First-principles data

formula & system & functional & remark & mass-weighted displacement ΔQ between the charge states (+2/+1) [amu^½ Å] & largest displacement of an atom between the charge states (+2/+1) [Å] \\
\hline
monoclinic hafnium(IV) oxide & lanthanum–carbon complex (La_Hf–C_O), on the O site with 3 Hf neighbours at a mean 2.08 Å, net spin 1 μB at charge +2 and 2 μB at charge +1, in a metastable form at charge +2 & HISS & it has rearranged away from the named sites; one charge is never the lowest (negative U) & 3.11 & 0.18 \\